Relaxed structures from a DFT study of an O vacancy near the interface of amorphous Al2O3 on β-Ga2O3(-201)

They can include metastable forms and reference structures, such as a clean host or a free molecule. Learned potentials proposed many of the starting structures, and made any amorphous part.

A reaction's end (Al48Ga60H2O161, charge +2), relaxed in HSE06:
271
Lattice="10.5862 0 0 0.3246 10.5813 0 0 0 25.3893" pbc="T T T"
Al 0.446 9.921 0.033
Ga 5.961 8.677 0.107
Ga 3.661 6.648 0.233
Ga 7.812 0.141 0.417
Ga 9.861 2.227 0.376
Ga 1.666 4.224 0.476
O 3.359 4.848 0.814
O 5.436 6.939 0.754
O 7.597 9.067 1.007
O 0.97 2.651 1.086
O 0.388 5.517 1.067
O 4.761 9.954 1.096
O 9.571 0.454 1.172
O 3.88 1.909 1.242
O 6.194 4.018 1.16
O 8.385 6.136 1.16
O 6.642 1.435 1.25
O 2.6 7.694 1.285
O 10.478 8.489 1.305
O 1.833 10.423 1.32
O 8.792 3.384 1.391
Ga 6.439 5.889 2.009
Ga 4.33 3.76 2.084
Ga 2.066 1.595 2.243
Ga 8.677 8.026 2.179
Ga 3.208 9.277 2.159
Ga 1.029 7.193 2.252
Ga 5.058 0.793 2.42
Ga 7.258 2.902 2.482
Ga 9.366 4.949 2.47
Ga 10.833 10.107 2.631
O 4.923 5.316 3.11
O 7.101 7.365 3.135
O 2.745 3.216 3.15
O 3.308 0.384 3.299
O 5.499 2.523 3.336
O 9.885 6.716 3.259
O 7.661 4.635 3.358
O 2.064 6.032 3.431
O 4.277 8.188 3.417
O 1.473 8.829 3.41
O 9.24 9.452 3.441
O 0.609 1.077 3.484
O 6.446 10.256 3.508
O 8.316 1.769 3.599
O 10.509 3.929 3.563
Ga 3.774 6.497 3.954
Ga 5.976 8.537 4.008
Ga 9.998 2.268 4.15
Ga 1.645 4.36 4.066
Ga 7.784 0.105 4.153
Ga 9.761 6.874 5.129
Ga 3.2 0.51 5.158
Ga 5.385 2.641 5.195
Ga 7.567 4.762 5.206
Ga 1.387 8.945 5.248
O 4.896 0.956 5.724
O 9.268 5.204 5.733
O 0.851 7.275 5.749
O 7.076 3.081 5.759
O 3.068 9.427 5.757
O 1.5 4.479 5.937
O 3.672 6.596 5.868
O 5.865 8.701 5.898
O 7.689 0.256 5.998
O 2.075 1.702 5.98
O 9.879 2.387 6.002
O 4.237 3.829 5.961
O 6.421 5.949 5.962
O 8.62 8.046 5.957
O 10.804 10.155 5.994
Ga 4.857 5.379 6.938
Ga 7.058 7.486 6.947
Ga 4.104 8.347 6.941
Ga 0.51 1.129 6.976
Ga 8.109 2.026 7.014
Ga 2.685 3.246 6.968
Ga 10.296 4.139 6.986
Ga 1.906 6.228 6.954
Ga 9.238 9.584 6.973
Ga 6.258 10.482 6.973
O 9.32 0.776 8.003
O 6.546 1.448 8.014
O 0.928 2.901 8.003
O 8.737 3.57 8.019
O 3.109 5.022 7.996
O 0.354 5.657 8.009
O 5.279 7.122 7.983
O 2.53 7.776 7.961
O 7.462 9.23 7.987
O 4.717 9.891 7.985
O 1.538 0.071 8.236
O 3.716 2.201 8.237
O 5.887 4.331 8.237
O 8.082 6.434 8.229
O 10.266 8.533 8.237
Ga 3.241 0.508 8.754
Ga 5.403 2.652 8.786
Ga 7.581 4.765 8.786
Ga 9.782 6.851 8.774
Ga 1.386 8.961 8.76
Ga 9.219 0.895 9.844
Ga 0.821 3.03 9.85
Ga 5.187 7.236 9.838
Ga 7.362 9.352 9.835
Ga 2.998 5.144 9.851
O 0.313 1.36 10.431
O 6.866 7.687 10.438
O 9.037 9.811 10.438
O 2.503 3.479 10.456
O 4.674 5.584 10.472
O 3.132 0.634 10.63
O 4.027 8.408 10.65
O 1.27 9.081 10.632
O 6.208 10.551 10.627
O 8.069 2.085 10.651
O 5.301 2.78 10.673
O 10.262 4.217 10.666
O 7.5 4.883 10.668
O 1.861 6.314 10.709
O 9.685 6.979 10.657
Ga 1.367 0.275 11.612
Ga 6.498 1.511 11.616
Ga 8.695 3.639 11.624
Ga 10.099 8.727 11.639
Ga 4.653 9.966 11.604
Ga 3.543 2.409 11.676
Ga 5.716 4.523 11.703
Ga 0.281 5.756 11.676
Ga 7.911 6.623 11.682
Ga 2.469 7.866 11.666
O 10.72 10.273 12.64
O 4.746 1.167 12.696
O 1.994 1.808 12.674
O 6.956 3.29 12.714
O 6.354 6.053 12.706
O 8.547 8.157 12.679
O 2.882 9.618 12.658
O 4.159 3.951 12.771
O 9.145 5.42 12.768
O 0.698 7.546 12.774
O 7.509 0.462 12.881
O 9.721 2.586 12.871
O 1.298 4.695 12.936
O 5.677 8.91 12.863
O 3.461 6.85 13.028
Ga 9.228 0.892 13.322
Ga 0.827 2.999 13.42
Ga 7.375 9.341 13.387
Ga 2.964 5.162 13.488
Ga 5.193 7.248 13.464
Al 2.78 9.784 14.406
Al 4.678 1.192 14.467
Al 6.963 3.375 14.474
Al 9.183 5.492 14.553
Al 0.561 7.714 14.558
O 4.44 10.168 14.94
O 6.27 1.8 15.019
O 8.587 3.87 15.048
O 1.281 0.302 15.137
O 0.225 6.03 15.094
O 2.151 8.303 15.141
O 9.082 1.014 15.188
O 5.825 4.559 15.245
O 7.261 9.479 15.249
O 3.536 2.316 15.301
O 0.741 3.017 15.299
O 5.377 7.343 15.319
O 2.928 4.998 15.409
O 8.111 6.62 15.44
O 9.992 8.791 15.404
Al 4.257 3.871 15.815
Al 1.854 1.748 15.995
Al 7.294 0.628 16.072
Al 6.52 6.154 16.084
Al 5.551 9.05 16.123
Al 9.574 2.712 16.175
Al 10.506 10.393 16.172
Al 1.351 5.308 16.383
Al 8.518 8.292 16.457
Al 2.335 8.402 16.935
O 7.899 2.27 17.038
O 5.657 0.1 17.066
O 0.085 1.461 17.14
O 10.134 4.419 17.189
O 3.957 9.072 17.234
O 8.715 10.21 17.224
O 1.532 6.874 17.306
O 6.742 7.955 17.296
O 1.044 9.545 17.442
O 2.608 1.089 17.53
O 4.815 3.653 17.524
O 7.116 5.065 17.511
O 9.397 7.197 17.721
Al 6.652 3.287 17.847
Al 4.085 0.142 17.909
O 2.016 4.279 17.862
Al 8.819 5.53 17.961
Al 1.068 0.506 18.299
Al 3.581 4.173 18.711
Al 0.411 7.499 18.729
Al 7.759 0.551 18.793
Al 0.409 4.185 18.751
O 6.489 1.968 19.059
Al 6.613 8.272 19.057
H 8.831 4.478 19.228
H 6.905 5.961 19.359
O 0.313 5.798 19.543
O 4.136 5.581 19.606
O 2.116 7.983 19.591
O 7.546 9.611 19.646
O 4.34 0.452 19.654
O 7.412 6.719 19.689
O 4.927 8.346 19.672
O 9.085 0.735 19.881
O 0.559 2.859 19.855
O 10.305 8.629 19.92
O 1.138 0.212 19.957
O 3.47 2.956 19.983
Al 3.593 7.203 20.096
Al 5.157 2.098 20.294
Al 4.408 9.716 20.788
Al 10.494 1.292 20.912
Al 1.973 3.024 20.916
Al 1.226 9.15 20.866
Al 9.048 9.628 20.865
O 5.793 3.739 20.951
Al 0.337 5.806 21.314
Al 4.976 5.293 21.352
Al 7.988 6.465 21.436
O 1.663 4.633 21.698
O 9.243 5.228 21.806
O 4.081 6.866 21.762
O 2.913 9.434 21.758
O 8.618 8.024 21.878
O 10.577 10.254 21.903
O 5.401 1.485 21.957
O 1.566 1.784 22.006
O 6.383 6.23 22.044
O 0.903 7.32 21.987
O 5.553 9.32 22.048
O 9.489 2.212 22.229
O 8.133 10.546 22.299
Al 6.15 0.07 22.746
Al 5.608 3.136 22.776
O 4.258 4.386 22.753
Al 5.476 7.656 22.814
Al 8.89 3.729 22.912
Al 9.246 0.651 23.23
Al 2.63 4.745 23.215
O 7.188 3.701 23.483
Al 3.097 9.414 23.563
Al 1.725 1.706 23.734
Al 0.974 7.372 23.726
Al 8.617 8.296 23.65
O 6.912 7.96 23.957
O 3.052 0.527 24.116
O 2.041 3.398 24.179
O 2.197 6.147 24.207
O 9.853 7.042 24.211
O 4.267 8.166 24.157
O 1.515 8.955 24.248
O 0.216 1.016 24.37
O 5.276 2.407 24.403
O 9.745 4.172 24.394
O 9.402 9.722 24.383
O 6.189 10.489 24.489
O 8.253 1.663 24.666
Al 4.492 0.963 25.16
Al 6.819 2.874 25.161
Al 9.577 5.669 25.294

A reaction's end (Al48Ga60H2O161, charge +2), relaxed in HSE06:
271
Lattice="10.5862 0 0 0.3246 10.5813 0 0 0 25.3893" pbc="T T T"
Al 0.444 9.912 0.023
Ga 5.959 8.66 0.094
Ga 3.662 6.644 0.225
Ga 7.812 0.129 0.415
Ga 9.86 2.225 0.37
Ga 1.672 4.222 0.45
O 3.363 4.842 0.805
O 5.434 6.931 0.758
O 7.594 9.054 1
O 0.98 2.645 1.063
O 0.392 5.508 1.064
O 4.756 9.946 1.092
O 9.571 0.447 1.165
O 6.64 1.424 1.247
O 3.877 1.9 1.238
O 6.196 4.006 1.154
O 8.386 6.127 1.163
O 2.6 7.687 1.28
O 10.478 8.482 1.302
O 1.831 10.416 1.314
O 8.802 3.374 1.405
Ga 6.44 5.883 2.011
Ga 4.328 3.755 2.08
Ga 2.066 1.592 2.235
Ga 1.03 7.185 2.248
Ga 8.676 8.02 2.178
Ga 3.206 9.27 2.155
Ga 5.057 0.787 2.417
Ga 7.259 2.894 2.478
Ga 9.367 4.942 2.475
Ga 10.833 10.102 2.624
O 2.746 3.211 3.148
O 4.922 5.31 3.109
O 7.102 7.36 3.138
O 3.307 0.38 3.298
O 5.499 2.518 3.334
O 9.887 6.711 3.259
O 7.659 4.631 3.359
O 2.065 6.028 3.432
O 4.276 8.184 3.418
O 1.474 8.825 3.408
O 9.24 9.448 3.438
O 0.608 1.075 3.476
O 6.446 10.252 3.508
O 8.314 1.764 3.603
O 10.512 3.925 3.567
Ga 3.776 6.493 3.955
Ga 5.976 8.533 4.009
Ga 1.648 4.356 4.067
Ga 7.784 0.1 4.154
Ga 9.998 2.263 4.15
Ga 9.763 6.873 5.13
Ga 3.201 0.51 5.156
Ga 5.387 2.641 5.193
Ga 7.569 4.762 5.207
Ga 1.388 8.945 5.246
O 4.896 0.957 5.725
O 9.269 5.204 5.736
O 7.077 3.082 5.762
O 0.852 7.276 5.751
O 3.068 9.427 5.76
O 1.503 4.48 5.939
O 3.674 6.596 5.871
O 5.866 8.701 5.901
O 7.691 0.255 6
O 2.078 1.702 5.984
O 9.882 2.386 6.004
O 4.241 3.828 5.966
O 6.424 5.95 5.966
O 8.622 8.045 5.96
O 10.807 10.155 5.997
Ga 4.861 5.38 6.942
Ga 4.105 8.349 6.945
Ga 0.512 1.129 6.98
Ga 8.112 2.027 7.015
Ga 2.688 3.247 6.971
Ga 10.299 4.141 6.989
Ga 1.908 6.23 6.956
Ga 7.06 7.488 6.951
Ga 9.24 9.584 6.976
Ga 6.258 10.483 6.975
O 9.324 0.778 8.006
O 6.549 1.449 8.017
O 0.931 2.906 8.01
O 8.74 3.572 8.023
O 3.112 5.026 8
O 0.357 5.659 8.015
O 5.28 7.126 7.988
O 2.531 7.777 7.967
O 7.463 9.232 7.99
O 4.717 9.896 7.989
O 1.539 0.074 8.243
O 3.718 2.206 8.245
O 5.892 4.335 8.245
O 8.085 6.436 8.236
O 10.267 8.534 8.242
Ga 3.241 0.513 8.761
Ga 5.408 2.654 8.789
Ga 7.587 4.766 8.794
Ga 9.785 6.852 8.784
Ga 1.386 8.964 8.765
Ga 9.224 0.901 9.848
Ga 5.191 7.247 9.845
Ga 7.365 9.357 9.839
Ga 0.825 3.041 9.859
Ga 3.003 5.154 9.852
O 0.317 1.37 10.436
O 6.871 7.694 10.445
O 9.04 9.818 10.439
O 2.507 3.491 10.466
O 4.679 5.593 10.478
O 3.126 0.651 10.64
O 4.028 8.425 10.649
O 1.267 9.085 10.639
O 6.212 10.559 10.63
O 8.082 2.093 10.661
O 5.313 2.785 10.677
O 10.27 4.225 10.686
O 7.514 4.888 10.679
O 1.871 6.314 10.734
O 9.69 6.982 10.668
Ga 1.361 0.299 11.63
Ga 6.508 1.518 11.619
Ga 8.709 3.64 11.645
Ga 10.1 8.738 11.645
Ga 4.655 9.979 11.61
Ga 3.541 2.413 11.681
Ga 5.738 4.528 11.698
Ga 0.283 5.764 11.698
Ga 7.918 6.63 11.696
Ga 2.473 7.885 11.666
O 10.717 10.285 12.649
O 4.74 1.17 12.694
O 1.985 1.838 12.702
O 6.977 3.296 12.722
O 6.356 6.063 12.706
O 8.549 8.17 12.68
O 2.873 9.638 12.663
O 4.181 3.951 12.768
O 9.161 5.431 12.802
O 0.694 7.548 12.79
O 7.513 0.472 12.887
O 9.735 2.596 12.902
O 5.676 8.923 12.871
O 1.304 4.71 12.974
O 3.473 6.877 13.023
Ga 9.231 0.904 13.352
Ga 2.993 5.178 13.43
Ga 7.376 9.352 13.387
Ga 0.823 3.023 13.494
Ga 5.205 7.259 13.479
Al 2.759 9.82 14.408
Al 4.661 1.196 14.464
Al 6.986 3.372 14.484
Al 9.192 5.495 14.596
Al 0.55 7.737 14.564
O 6.249 1.806 15.008
O 4.42 10.178 14.951
O 1.263 0.349 15.144
O 8.598 3.877 15.086
O 2.14 8.332 15.146
O 9.053 1.023 15.208
O 5.856 4.562 15.24
O 0.247 6.036 15.162
O 3.517 2.333 15.287
O 5.373 7.341 15.333
O 7.255 9.472 15.252
O 0.734 3.114 15.397
O 3.023 5.048 15.367
O 8.107 6.64 15.421
O 9.988 8.828 15.376
Al 4.298 3.865 15.773
Al 1.834 1.788 16.017
Al 7.274 0.636 16.075
Al 6.535 6.157 16.113
Al 5.554 9.039 16.139
Al 10.475 10.423 16.182
Al 9.482 2.771 16.323
Al 1.537 5.419 16.313
Al 8.514 8.317 16.419
Al 2.347 8.446 16.934
O 7.818 2.24 17.038
O 5.654 0.092 17.056
O 0.054 1.476 17.169
O 8.699 10.202 17.222
O 1.599 6.899 17.32
O 6.767 7.902 17.297
O 3.963 9.08 17.25
O 1.036 9.556 17.444
O 2.6 1.104 17.535
O 4.775 3.639 17.498
O 7.091 5.038 17.531
O 9.698 4.295 17.577
O 9.453 7.266 17.643
O 1.959 4.316 17.797
Al 4.087 0.146 17.905
Al 6.602 3.28 17.852
Al 8.619 5.787 18.179
Al 1.057 0.518 18.305
Al 3.548 4.146 18.682
Al 0.415 4.193 18.726
Al 0.399 7.537 18.703
Al 7.703 0.485 18.8
O 6.415 1.916 19.037
Al 6.717 8.079 19.096
O 10.713 5.787 19.521
O 4.072 5.536 19.599
O 7.728 6.609 19.585
O 2.107 7.956 19.6
O 7.537 9.535 19.649
O 4.314 0.401 19.654
H 8.421 3.619 19.651
O 4.987 8.242 19.68
O 0.54 2.88 19.846
O 9.038 0.727 19.879
O 3.43 2.921 19.944
O 10.31 8.637 19.918
O 1.114 0.218 19.959
H 7.775 3.781 20.003
Al 3.59 7.167 20.093
Al 5.113 2.053 20.287
Al 4.441 9.639 20.761
Al 10.46 1.276 20.91
Al 1.952 3.013 20.91
O 5.775 3.692 20.929
Al 1.225 9.146 20.867
Al 9.031 9.6 20.87
Al 4.996 5.272 21.302
Al 0.314 5.8 21.308
Al 8.023 6.465 21.337
O 1.662 4.641 21.659
O 2.925 9.407 21.736
O 9.244 5.203 21.807
O 4.07 6.826 21.764
O 6.399 6.255 21.924
O 8.632 8.013 21.887
O 10.565 10.247 21.902
O 5.373 1.458 21.953
O 1.544 1.779 22
O 0.894 7.306 21.979
O 5.559 9.291 22.049
O 9.47 2.204 22.224
O 8.119 10.54 22.295
Al 6.138 0.052 22.742
O 4.268 4.377 22.725
Al 5.593 3.111 22.765
Al 5.485 7.622 22.792
Al 8.88 3.722 22.919
Al 9.232 0.638 23.228
Al 2.64 4.754 23.181
O 7.171 3.688 23.471
Al 3.102 9.398 23.545
Al 1.719 1.7 23.727
Al 0.971 7.361 23.719
Al 8.613 8.265 23.651
O 6.906 7.915 23.953
O 3.044 0.513 24.105
O 2.042 3.403 24.146
O 4.268 8.144 24.146
O 2.195 6.136 24.196
O 9.857 7.024 24.214
O 1.515 8.946 24.234
O 0.208 1.009 24.362
O 5.265 2.386 24.395
O 9.733 4.153 24.404
O 9.393 9.706 24.378
O 6.179 10.466 24.484
O 8.245 1.656 24.664
Al 4.482 0.941 25.157
Al 6.804 2.858 25.153
Al 9.577 5.656 25.299
